When AlSe (C2/m) is calculated with r2SCAN+rVV10, the nearest neighbours (Al–Se) is 2.45 Å.